PtAl2 (#225), substitutional Si impurity at the Pt site by RPBE on r2SCAN geometries (remark: not checked against measurements) -> Si impurity formation energy, referenced to bulk Si and bulk Pt 1.98 eV
an extra Rh atom in amorphous AlN, charge -1, Fermi level at mid-gap, mean over cells' lowest sites by DFT-r2SCAN (remark: not checked against measurements; a learned potential made the glass) -> dissolution energy relative to bulk Rh 1.56 eV, insertion energy relative to an isolated Rh atom -3.84 eV